First-principles data

Crystal & Symmetry & Method & Result \\
\hline
NaVN2 & I-42d & DFT (r2SCAN) & average Bader charge of Na 0.86 e; average Bader charge of V 1.98 e; average Bader charge of N -1.42 e \\
La2NiIr3Si4 & P-4m2 & DFT (r2SCAN) & magnetic moment 0.0 μ_B/atom \\
AuSb2Se & Pmmm & DFT (r2SCAN) & C_abs/V of a small sphere in water (400–700 nm) 9.0 μm²/μm³; C_abs/V of a small sphere in water (700–1350 nm) 2.7 μm²/μm³ \\
LiZrNiGa & F-43m & r2SCAN shifted to the HSE06 gap & n∞ 4.46; ε∞ 19.9; n at 589 nm 4.40; direct absorption edge (α = 1 μm⁻¹) 1.53 eV; computed absorption onset relative to the band gap 0.39 eV; direct absorption edge (α = 10 μm⁻¹) 1.68 eV \\